Relaxed structures from a DFT study of these cases:
- tricarbonyl(trimethylenemethane)ruthenium adsorbed on hydroxylated monoclinic HfO2(-111), with 2.3 terminal OH and 2.3 bridging OH per nm²
- the reaction Ru(tmm)(CO)3 → RuC7H6O3* (in which the surface's O-H bond parts; Ru(tmm)(CO)3 = tricarbonyl(trimethylenemethane)ruthenium) on hydroxylated monoclinic HfO2(-111), with 2.3 terminal OH and 2.3 bridging OH per nm²
- the reaction O-H* + Ru(tmm)(CO)3 → O-Ru(CO)3(tmm·H)* (Ru(tmm)(CO)3 = tricarbonyl(trimethylenemethane)ruthenium) on hydroxylated monoclinic HfO2(-111), with 2.3 terminal OH and 2.3 bridging OH per nm²
- the reaction Ru(tmm)(CO)3 → Ru(tmm)(CO)2* + CO (Ru(tmm)(CO)3 = tricarbonyl(trimethylenemethane)ruthenium) on hydroxylated monoclinic HfO2(-111), with 2.3 terminal OH and 2.3 bridging OH per nm²

They can include metastable forms and reference structures, such as a clean host or a free molecule. Learned potentials proposed many of the starting structures, and made any amorphous part.

A slab (C6H18Hf36O80Ru), relaxed in r2SCAN+rVV10 with the first 45 atoms held:
141
Lattice="11.8704 0 0 -4.9449 11.0328 0 0 0 32.5" pbc="T T F"
H 5.751 0.775 6.004
H 0.148 4.439 6
H 6.411 8.122 6.001
O 6.536 0.742 6.556
O 0.933 4.409 6.553
O 7.196 8.091 6.554
H 7.313 2.317 6.789
H 1.708 5.995 6.787
H -3.897 9.674 6.787
O 7.827 3.063 7.194
O 2.221 6.74 7.193
O -3.384 10.418 7.194
O 10.59 0.437 7.717
O 4.985 4.115 7.717
O -0.62 7.793 7.717
O 4.18 0.523 7.891
O -1.425 4.201 7.891
O 4.84 7.878 7.891
O 1.743 1.992 8.309
Hf 9.5 2.307 8.263
O 8.008 5.67 8.308
Hf 3.895 5.984 8.263
O 2.403 9.348 8.307
Hf -1.71 9.662 8.263
Hf 6.26 0.164 8.485
O 8.253 0.694 8.528
Hf 3.756 2.563 8.468
Hf 0.655 3.841 8.484
O 2.648 4.372 8.528
Hf -1.849 6.241 8.467
Hf 6.92 7.519 8.484
O -2.957 8.05 8.527
Hf 4.416 9.918 8.467
Hf 0.508 0.409 8.787
Hf 6.774 4.087 8.787
Hf 1.168 7.764 8.787
O 5.817 2.116 9.188
O 0.213 5.793 9.187
O 6.478 9.47 9.187
O -0.556 2.245 9.378
O 5.71 5.923 9.378
O 0.104 9.6 9.378
O 8.502 3.201 9.728
O 2.897 6.879 9.728
O -2.708 10.556 9.728
O 3.7 2.774 10.437
O -1.905 6.438 10.433
O 4.357 10.12 10.434
O 6.612 0.151 10.788
O 1.013 3.829 10.793
O 7.272 7.502 10.789
O 0.203 0.296 10.937
O 6.47 3.982 10.944
O 0.866 7.653 10.939
Hf 5.487 1.984 11.305
Hf -0.108 5.651 11.295
Hf 6.148 9.333 11.292
Hf -0.267 2.278 11.543
Hf 0.392 9.634 11.543
O 4.222 0.412 11.605
O -1.379 4.091 11.614
Hf 5.995 5.959 11.573
O 4.884 7.769 11.614
O 9.625 1.68 11.672
Hf 8.511 3.491 11.747
O 4.027 5.363 11.701
O -1.587 9.034 11.674
Hf -2.698 10.853 11.745
Hf 2.91 7.179 11.753
Hf 8.357 0.121 11.986
Hf 2.767 3.789 12
Hf -2.846 7.469 11.976
O 1.765 1.791 12.347
O 8.037 5.467 12.357
O 2.428 9.155 12.351
O 7.237 1.954 12.505
O 1.641 5.633 12.512
O -3.98 9.301 12.505
O -1.052 6.683 12.839
O 5.21 10.357 12.849
O 4.543 2.986 12.864
O -0.292 2.526 13.572
O 6.018 6.263 13.613
O 0.384 9.903 13.572
O 8.807 3.532 13.921
O 3.205 7.24 13.931
O -2.41 10.866 13.895
O 2.406 3.636 14.092
O -3.174 7.331 14.075
O 3.081 11.025 14.081
Hf 1.462 1.673 14.5
Hf 7.747 5.35 14.494
Hf 2.126 9.05 14.512
O -0.014 5.067 14.723
O 5.599 1.394 14.763
Hf 7.585 1.935 14.811
Hf 1.988 5.607 14.78
Hf -1.105 6.886 14.801
O 6.257 8.75 14.78
Hf -3.618 9.288 14.751
Hf 5.151 10.577 14.811
Hf 4.472 3.193 14.857
O 0.244 0.086 15.006
Hf -1.254 3.467 15.037
O 6.511 3.793 14.994
O 0.901 7.451 14.992
Hf -0.604 10.823 15.037
Hf 4.979 7.172 15.092
O 4.054 5.252 15.278
O 9.664 1.571 15.406
O -1.543 8.925 15.39
O 3.238 1.612 15.547
O -2.34 5.345 15.584
O 3.919 9.05 15.574
O 0.416 2.708 16.093
O 1.07 10.071 16.102
O 6.751 6.45 16.17
H 7.306 7.269 16.432
H 0.941 3.46 16.483
H 1.585 10.812 16.514
O 7.327 1.352 16.741
O 1.706 4.983 16.696
O -3.832 8.627 16.687
H -2.969 8.55 17.107
H 8.133 1.287 17.259
O 4.732 3.31 17.31
H 2.444 4.97 17.31
C 5.147 4.364 17.602
C 4.111 6.962 18.016
Ru 5.754 6.027 18.125
O 3.091 7.474 18.187
H 8.503 5.727 18.619
H 7.618 8.07 18.894
C 7.624 5.374 19.149
C 6.763 7.634 19.389
H 7.629 4.334 19.45
H 6.067 8.326 19.845
C 6.825 6.304 19.882
C 5.545 5.763 20.267
H 5.491 4.726 20.573
H 4.825 6.425 20.733

A slab (C6H18Hf36O80Ru), relaxed in r2SCAN+rVV10 with the first 45 atoms held:
141
Lattice="11.8704 0 0 -4.9449 11.0328 0 0 0 32.5" pbc="T T F"
H 5.751 0.775 6.004
H 0.148 4.439 6
H 6.411 8.122 6.001
O 6.536 0.742 6.556
O 0.933 4.409 6.553
O 7.196 8.091 6.554
H 7.313 2.317 6.789
H 1.708 5.995 6.787
H -3.897 9.674 6.787
O 7.827 3.063 7.194
O 2.221 6.74 7.193
O -3.384 10.418 7.194
O 10.59 0.437 7.717
O 4.985 4.115 7.717
O -0.62 7.793 7.717
O 4.18 0.523 7.891
O -1.425 4.201 7.891
O 4.84 7.878 7.891
O 1.743 1.992 8.309
Hf 9.5 2.307 8.263
O 8.008 5.67 8.308
Hf 3.895 5.984 8.263
O 2.403 9.348 8.307
Hf -1.71 9.662 8.263
Hf 6.26 0.164 8.485
O 8.253 0.694 8.528
Hf 3.756 2.563 8.468
Hf 0.655 3.841 8.484
O 2.648 4.372 8.528
Hf -1.849 6.241 8.467
Hf 6.92 7.519 8.484
O -2.957 8.05 8.527
Hf 4.416 9.918 8.467
Hf 0.508 0.409 8.787
Hf 6.774 4.087 8.787
Hf 1.168 7.764 8.787
O 5.817 2.116 9.188
O 0.213 5.793 9.187
O 6.478 9.47 9.187
O -0.556 2.245 9.378
O 5.71 5.923 9.378
O 0.104 9.6 9.378
O 8.502 3.201 9.728
O 2.897 6.879 9.728
O -2.708 10.556 9.728
O 3.7 2.776 10.438
O -1.904 6.441 10.434
O 4.357 10.121 10.434
O 6.611 0.151 10.789
O 1.014 3.828 10.793
O 7.273 7.5 10.786
O 0.204 0.299 10.938
O 6.471 3.98 10.942
O 0.866 7.653 10.939
Hf 5.484 1.985 11.309
Hf -0.107 5.651 11.296
Hf 6.147 9.332 11.294
Hf -0.265 2.28 11.542
Hf 0.393 9.635 11.544
O 4.222 0.412 11.609
O -1.38 4.092 11.612
Hf 5.997 5.957 11.56
O 4.884 7.769 11.616
O 9.626 1.681 11.673
Hf 8.512 3.49 11.747
O 4.026 5.363 11.696
O -1.586 9.034 11.674
Hf -2.698 10.851 11.746
Hf 2.906 7.177 11.751
Hf 8.357 0.121 11.986
Hf 2.769 3.79 12.007
Hf -2.846 7.47 11.977
O 1.768 1.794 12.353
O 8.039 5.467 12.355
O 2.427 9.155 12.352
O 7.238 1.953 12.507
O 1.639 5.63 12.513
O -3.979 9.3 12.5
O -1.053 6.682 12.844
O 5.207 10.361 12.847
O 4.543 2.988 12.871
O -0.285 2.539 13.571
O 6.014 6.247 13.597
O 0.38 9.899 13.574
O 8.81 3.531 13.921
O 3.201 7.232 13.922
O -2.412 10.859 13.896
O 2.419 3.649 14.107
O -3.177 7.331 14.079
O 3.082 11.02 14.085
Hf 1.462 1.67 14.5
Hf 7.753 5.347 14.492
Hf 2.126 9.05 14.512
O -0.009 5.072 14.74
O 6.252 8.743 14.74
O 5.596 1.395 14.772
Hf 7.584 1.934 14.812
Hf 1.987 5.613 14.8
Hf -1.107 6.891 14.807
Hf -3.621 9.286 14.762
Hf 5.15 10.57 14.81
Hf 4.472 3.194 14.875
O 0.238 0.089 14.995
Hf -1.251 3.466 15.037
O 6.512 3.79 14.986
Hf 4.983 7.162 15.048
O 0.901 7.457 14.994
Hf -0.608 10.82 15.04
O 4.061 5.276 15.335
O 9.668 1.57 15.401
O -1.558 8.924 15.406
O 3.233 1.603 15.541
O -2.338 5.345 15.579
O 3.921 9.031 15.578
O 0.42 2.709 16.096
O 1.072 10.07 16.101
O 6.743 6.433 16.157
H 7.259 7.266 16.439
H 0.942 3.452 16.498
H 1.586 10.812 16.513
O 7.336 1.343 16.741
O 1.713 5.023 16.722
O 7.944 8.68 16.693
H 8.149 1.268 17.248
H -3.14 8.651 17.243
O 4.684 3.245 17.278
H 2.467 5.008 17.317
C 5.225 4.224 17.632
H 8.835 4.769 17.94
Ru 6.175 5.678 18.212
C 4.713 6.85 18.518
C 8.031 4.496 18.616
H 8.635 7.083 18.697
H 7.846 3.439 18.761
O 3.801 7.475 18.841
C 7.808 6.795 19.335
C 7.655 5.415 19.641
H 7.449 7.542 20.03
C 6.407 5.087 20.282
H 6.182 4.044 20.47
H 5.991 5.789 20.994

A slab (H12Hf36O78), relaxed in r2SCAN+rVV10 with the first 45 atoms held:
126
Lattice="11.8704 0 0 -4.9449 11.0328 0 0 0 32.5" pbc="T T F"
H 5.751 0.775 6.004
H 0.148 4.439 6
H 6.411 8.122 6.001
O 6.536 0.742 6.556
O 0.933 4.409 6.553
O 7.196 8.091 6.554
H 7.313 2.317 6.789
H 1.708 5.995 6.787
H -3.897 9.674 6.787
O 7.827 3.063 7.194
O 2.221 6.74 7.193
O -3.384 10.418 7.194
O 10.59 0.437 7.717
O 4.985 4.115 7.717
O -0.62 7.793 7.717
O 4.18 0.523 7.891
O -1.425 4.201 7.891
O 4.84 7.878 7.891
O 1.743 1.992 8.309
Hf 9.5 2.307 8.263
O 8.008 5.67 8.308
Hf 3.895 5.984 8.263
O 2.403 9.348 8.307
Hf -1.71 9.662 8.263
Hf 6.26 0.164 8.485
O 8.253 0.694 8.528
Hf 3.756 2.563 8.468
Hf 0.655 3.841 8.484
O 2.648 4.372 8.528
Hf -1.849 6.241 8.467
Hf 6.92 7.519 8.484
O -2.957 8.05 8.527
Hf 4.416 9.918 8.467
Hf 0.508 0.409 8.787
Hf 6.774 4.087 8.787
Hf 1.168 7.764 8.787
O 5.817 2.116 9.188
O 0.213 5.793 9.187
O 6.478 9.47 9.187
O -0.556 2.245 9.378
O 5.71 5.923 9.378
O 0.104 9.6 9.378
O 8.502 3.201 9.728
O 2.897 6.879 9.728
O -2.708 10.556 9.728
O 3.693 2.774 10.436
O -1.893 6.457 10.442
O 4.368 10.14 10.427
O 6.612 0.161 10.773
O 1.021 3.846 10.805
O 7.283 7.496 10.8
O 0.206 0.301 10.937
O 6.467 3.985 10.946
O 0.861 7.646 10.949
Hf 5.492 1.977 11.283
Hf -0.111 5.658 11.299
Hf 6.158 9.329 11.29
Hf -0.267 2.287 11.542
Hf 0.391 9.639 11.537
O 4.216 0.406 11.591
O -1.385 4.093 11.57
Hf 5.982 5.964 11.597
O 4.881 7.771 11.56
O 9.641 1.694 11.704
O 4.005 5.358 11.691
Hf 2.915 7.192 11.738
O -1.578 9.013 11.71
Hf 8.507 3.509 11.757
Hf -2.699 10.833 11.754
Hf 8.365 0.136 11.965
Hf 2.757 3.791 12.011
Hf -2.857 7.457 12.005
O 2.43 9.181 12.314
O 1.762 1.777 12.353
O 8.023 5.474 12.376
O 7.236 1.963 12.491
O -3.982 9.298 12.512
O 1.636 5.641 12.577
O 4.528 2.964 12.837
O 5.216 10.35 12.835
O -1.071 6.58 12.894
O -0.231 2.668 13.573
O 5.974 6.262 13.621
O 0.395 9.933 13.558
O 3.266 7.277 13.838
O 8.829 3.531 13.922
O -2.411 10.862 13.923
O 8.055 0.018 14.054
O 2.381 3.632 14.116
O -3.179 7.346 14.102
Hf 1.502 1.681 14.489
Hf 7.693 5.38 14.523
Hf 2.155 9.078 14.463
O 5.629 1.353 14.751
Hf 7.611 1.936 14.81
Hf 4.506 3.152 14.792
Hf 2.087 5.702 14.753
Hf -1.091 6.9 14.841
O 0.901 7.499 14.831
O 6.224 8.747 14.822
Hf -3.648 9.265 14.825
Hf 5.164 10.576 14.793
O 0.246 0.104 15.009
O 6.523 3.751 15.002
Hf -0.592 10.802 15.041
Hf -1.244 3.498 15.052
O 0.138 5.115 15.14
O 4.106 5.114 15.158
Hf 4.891 7.148 15.194
O 9.695 1.611 15.436
O -1.533 8.905 15.423
O -2.332 5.342 15.547
O 3.269 1.613 15.576
O 3.908 9.122 15.57
O 0.37 2.586 16.146
O 6.655 6.376 16.142
O 1.091 10.034 16.098
O 3.017 6.739 16.441
H 1.61 10.785 16.492
H 7.169 7.113 16.552
O 7.333 1.303 16.726
H 0.092 1.839 16.688
O -3.88 8.721 16.768
H 2.583 7.485 16.869
H 8.122 1.266 17.272
H -3.07 8.669 17.282

A slab (C7H18Hf36O81Ru), relaxed in r2SCAN+rVV10 with the first 45 atoms held:
143
Lattice="11.8704 0 0 -4.9449 11.0328 0 0 0 32.5" pbc="T T F"
H 5.751 0.775 6.004
H 0.148 4.439 6
H 6.411 8.122 6.001
O 6.536 0.742 6.556
O 0.933 4.409 6.553
O 7.196 8.091 6.554
H 7.313 2.317 6.789
H 1.708 5.995 6.787
H -3.897 9.674 6.787
O 7.827 3.063 7.194
O 2.221 6.74 7.193
O -3.384 10.418 7.194
O 10.59 0.437 7.717
O 4.985 4.115 7.717
O -0.62 7.793 7.717
O 4.18 0.523 7.891
O -1.425 4.201 7.891
O 4.84 7.878 7.891
O 1.743 1.992 8.309
Hf 9.5 2.307 8.263
O 8.008 5.67 8.308
Hf 3.895 5.984 8.263
O 2.403 9.348 8.307
Hf -1.71 9.662 8.263
Hf 6.26 0.164 8.485
O 8.253 0.694 8.528
Hf 3.756 2.563 8.468
Hf 0.655 3.841 8.484
O 2.648 4.372 8.528
Hf -1.849 6.241 8.467
Hf 6.92 7.519 8.484
O -2.957 8.05 8.527
Hf 4.416 9.918 8.467
Hf 0.508 0.409 8.787
Hf 6.774 4.087 8.787
Hf 1.168 7.764 8.787
O 5.817 2.116 9.188
O 0.213 5.793 9.187
O 6.478 9.47 9.187
O -0.556 2.245 9.378
O 5.71 5.923 9.378
O 0.104 9.6 9.378
O 8.502 3.201 9.728
O 2.897 6.879 9.728
O -2.708 10.556 9.728
O 3.698 2.762 10.435
O -1.906 6.443 10.434
O 4.356 10.113 10.434
O 6.61 0.143 10.785
O 1.01 3.837 10.788
O 7.27 7.503 10.788
O 0.203 0.296 10.939
O 6.469 3.975 10.94
O 0.867 7.651 10.937
Hf 5.492 1.974 11.294
Hf -0.118 5.656 11.295
Hf 6.153 9.332 11.295
Hf -0.261 2.274 11.541
Hf 0.385 9.629 11.546
O 4.225 0.414 11.629
O -1.379 4.092 11.616
Hf 5.994 5.949 11.554
O 4.887 7.765 11.625
O 9.625 1.677 11.67
O 4.014 5.355 11.677
Hf 2.914 7.173 11.746
O -1.592 9.043 11.673
Hf 8.516 3.492 11.756
Hf -2.705 10.867 11.769
Hf 8.36 0.117 11.981
Hf 2.752 3.778 11.988
Hf -2.851 7.48 11.98
O 1.767 1.805 12.358
O 8.034 5.473 12.351
O 2.427 9.143 12.357
O 7.234 1.945 12.499
O 1.635 5.636 12.528
O -3.98 9.306 12.51
O 4.551 3.005 12.844
O -1.047 6.705 12.835
O 5.207 10.357 12.847
O -0.295 2.516 13.559
O 5.968 6.187 13.592
O 0.372 9.869 13.581
O 8.788 3.512 13.921
O 3.205 7.201 13.929
O -2.415 10.866 13.935
O 2.429 3.668 14.09
O -3.176 7.33 14.078
O 3.069 11.008 14.075
Hf 7.746 5.337 14.5
Hf 2.129 9.043 14.508
Hf 1.409 1.727 14.608
O 5.588 1.38 14.729
O -0.008 5.087 14.692
Hf 7.585 1.926 14.794
Hf 4.488 3.197 14.805
Hf 1.986 5.618 14.753
Hf -1.117 6.88 14.797
O 6.252 8.731 14.756
Hf -3.62 9.278 14.8
Hf 5.148 10.566 14.808
O 0.232 0.069 15.025
O 6.494 3.765 15.019
O 0.917 7.445 15.046
Hf -0.617 10.821 15.026
Hf -1.209 3.435 15.056
Hf 5.019 7.144 15.065
O 9.638 1.543 15.404
O 4.01 5.241 15.442
O -1.547 8.913 15.425
O 3.267 1.666 15.585
O -2.335 5.335 15.568
O 3.913 9.031 15.569
O 0.395 2.743 16.049
O 6.732 6.364 16.079
O 1.069 10.063 16.113
H 7.237 7.114 16.489
H 1.581 10.829 16.489
O 7.291 1.34 16.735
H 1.115 4.185 16.697
O -3.889 8.676 16.742
O 1.58 5.06 16.796
H 8.11 1.272 17.235
H -3.059 8.642 17.225
H -0.25 7.117 17.312
H -0.925 5.464 17.524
O 4.612 7.105 17.677
C 3.848 6.304 17.981
C -0.634 6.382 18.026
O 3.553 2.422 18.486
C 3.108 3.467 18.511
H -1.535 6.801 18.488
Ru 2.426 5.261 18.702
H 1.305 8.034 18.718
C 0.356 6.159 19.12
H -0.21 4.108 19.388
C 1.315 7.16 19.361
C 0.447 4.892 19.746
H 1.728 7.316 20.349
C 3.191 5.339 20.407
H 0.725 4.814 20.791
O 3.665 5.359 21.448
